Computed values

compound & space group & system & method & calculated lowest direct band-gap energy E$_{dir}$ [eV] \\
\hline
CaZrV$_2$O$_8$ & I$\bar{4}$m2, #119 & (100)-oriented surface, 10.5 Å film & HISS+SOC & 4.872 \\